Simulation summary

Va_As (q = 0) (site 2 of 2) in Ga3SbAs2 (space group P3m1, No. 156) (24-atom supercell, referenced to the pure elements) was studied in DFT (PBE), where its defect formation energy equals 2.5 eV.
Within DFT (PBEsol), Va_In (q = 0) (site 2 of 5) in In5NP2As2 (space group Cm, No. 8) (30-atom supercell, referenced to the pure elements) is found to have a defect formation energy of 2.8 eV.
Nb_i (q = 0) in niobium monophosphide (space group I41md, No. 109) (phosphorus-rich, 36 atoms/cell) was studied in DFT (PBE) (remark: doubtful: it includes the strain energy of another functional's geometry), where its defect formation energy equals 7.9 eV.
Within DFT (PBE), S_Se (q = 0) in Cd2SSe (space group R3m, No. 160) (28-atom supercell, referenced to the pure elements) (remark: doubtful: it includes the strain energy of another functional's geometry) is found to have a defect formation energy of -0.3 eV.
P_i (q = 0) in Ga10AlInP10As2 (space group P1, No. 1) (24-atom supercell, referenced to the pure elements) was studied in DFT (PBEsol) (remark: doubtful), where its defect formation energy equals 2.4 eV.
Va_N (q = 0) (next to 3 Nb and 3 Ta) in TiTaNb2N4 (space group P3m1, No. 156) (32-atom supercell, referenced to the pure elements) was studied in MACE-MPA-0 (machine-learned potential), where its defect formation energy equals 3.3 eV.
Within PET-OMat-S (machine-learned potential), Cs_i (q = 0) in Cs2NbF6 (space group P-3m1, No. 164) (27-atom supercell, referenced to the pure elements) is found to have a defect formation energy of 1.3 eV.
Ge_Ga (q = 0) in Ga2Al2GeO8 (space group C2/m, No. 12) (26-atom supercell, referenced to the pure elements) was studied in DFT (PBE), where its defect formation energy equals 2.4 eV.
Va_Ga (q = 0) in gallium(III) antimonide (space group P3m1, No. 156) (gallium-rich, 36 atoms/cell) was studied in PET-OMat-S (machine-learned potential), where its defect formation energy equals 1.8 eV.
Within PBE+D3, Va_Ga (q = 0) in GaAlO3 (space group R32, No. 155) (40-atom supercell, referenced to the pure elements) (remark: doubtful: it includes the strain energy of another functional's geometry) is found to have a defect formation energy of 8.6 eV.
Va_Mo (q = 0) (site 2 of 2) in molybdenum mononitride (space group P63/mmc, No. 194) (molybdenum-rich, 32 atoms/cell) was studied in PBE+rVV10L (remark: doubtful: it includes the strain energy of another functional's geometry), where its defect formation energy equals -0.2 eV.
Va_Ga (q = 0) in Cu2AlGaS4 (space group P-3m1, No. 164) (32-atom supercell, referenced to the pure elements) was studied in SevenNet-0 (machine-learned potential), where its defect formation energy equals 2.6 eV.
Va_Ba (q = 0) in BaCa2PbO (space group P4/mmm, No. 123) (30-atom supercell, referenced to the pure elements) was studied in DFT (PBEsol) (remark: doubtful: it includes the strain energy of another functional's geometry), where its defect formation energy equals 2.0 eV.
N_i (q = 0) in rock-salt scandium(III) nitride (scandium-rich, 32 atoms/cell) was studied in DFT (PBE), where its defect formation energy equals 7.9 eV.
Within DFT (PBE), Va_Ti (q = 0) in TiVO4 (space group Cmmm, No. 65) (24-atom supercell, referenced to the pure elements) is found to have a defect formation energy of 7.7 eV.
Within DFT (PBEsol), Va_P (q = 0) (4-fold site) in tungsten diphosphide (space group Cmc21, No. 36) (tungsten-rich, 36 atoms/cell) is found to have a defect formation energy of 2.7 eV.
Within DFT-LDA, Va_Y (q = 0) (site 1 of 2) in Y2Sc3InN6 (space group Pm, No. 6) (36-atom supercell, referenced to the pure elements) (remark: doubtful: it includes the strain energy of another functional's geometry) is found to have a defect formation energy of 9.4 eV.
Fe_i (q = 0) in Zr2Fe (space group I4/mcm, No. 140) (iron-rich, 24 atoms/cell) was studied in DFT-LDA (remark: doubtful: it includes the strain energy of another functional's geometry), where its defect formation energy equals 0.2 eV.
A neutral Br-on-Cl antisite (site 2 of 2) in a sheet of Zr4N4Cl3Br (36-atom cell, from the pure elements) was studied in DFT (PBE) (remark: doubtful: it includes the strain energy of another functional's geometry), where its defect formation energy equals 0.4 eV.
Within MACE-MPA-0 (machine-learned potential), Ta_Si (q = 0) (next to 5 Si, 2 Ta and 3 W) in TaWSi4 (space group Cmmm, No. 65) (36-atom supercell, referenced to the pure elements) is found to have a defect formation energy of 1.9 eV.
Within DFT (PBEsol), Va_C (q = 0) (next to 1 Nb and 3 Si) in NbSiC2 (space group P63mc, No. 186) (32-atom supercell, referenced to the pure elements) (remark: doubtful: it includes the strain energy of another functional's geometry) is found to have a defect formation energy of 1.3 eV.
Within PET-OMat-S (machine-learned potential), Va_Se (q = 0) (next to 3 Mo) in MoNbSe4 (space group P-6m2, No. 187) (24-atom supercell, referenced to the pure elements) (remark: doubtful: it includes the strain energy of another functional's geometry) is found to have a defect formation energy of 3.1 eV.
Within PET-MAD-S 1.6 (machine-learned potential), Va_Cd (q = 0) in Li4PdCdIn2 (space group R3m, No. 160) (32-atom supercell, referenced to the pure elements) is found to have a defect formation energy of 1.0 eV.
Within r2SCAN+rVV10, a neutral N vacancy (next to 4 Al) in ScAl2N3 (space group P63mc) (48-atom cell, from the pure elements) (remark: doubtful: it includes the strain energy of another functional's geometry) is found to have a defect formation energy of 6.1 eV.
Va_Se (q = 0) (site 1 of 2) in γ-indium(II) selenide (selenium-rich, 28 atoms/cell) was studied in PBE+D3 (remark: doubtful: it includes the strain energy of another functional's geometry), where its defect formation energy equals 2.2 eV.
Within PET-OMAD-S (machine-learned potential), Va_Ge (q = 0) (next to 3 Ge and 1 Si) in Ge2SiC (space group P3m1, No. 156) (32-atom supercell, referenced to the pure elements) is found to have a defect formation energy of -0.6 eV.
Within PET-OMat-S (machine-learned potential), Va_Cd (q = 0) in spinel cadmium indium oxide (space group Fd-3m, No. 227) (28-atom supercell, referenced to the pure elements) is found to have a defect formation energy of 5.4 eV.
Within MACE-MPA-0 (machine-learned potential), Ag_S (q = 0) in disilver sulfide (space group Cmcm, No. 63) ((001) biaxial strain ε = -1%, 24-atom cell, S-rich limit) is found to have a defect formation energy of 1.1 eV.
Va_Si (q = 0) (site 2 of 2) in SnGeSi2O8 (space group Pm, No. 6) (48-atom supercell, referenced to the pure elements) was studied in DFT (PBEsol), where its defect formation energy equals 13.9 eV.
O_i (q = 0) in Hf5CN4 (space group R-3m, No. 166) (30-atom supercell, referenced to the pure elements) was studied in TPSS (remark: doubtful: it includes the strain energy of another functional's geometry), where its defect formation energy equals -0.4 eV.
Within r2SCAN+rVV10, H_i (q = 0) in YTi2Ga4 (space group I4/mmm, No. 139) (28-atom supercell, referenced to the pure elements) (remark: doubtful: it includes the strain energy of another functional's geometry) is found to have a defect formation energy of -0.3 eV.
Within DFT (PBEsol), Va_Al (q = 0) in AlNb2 (space group P63/mmc, No. 194) (niobium-rich, 36 atoms/cell) is found to have a defect formation energy of 1.2 eV.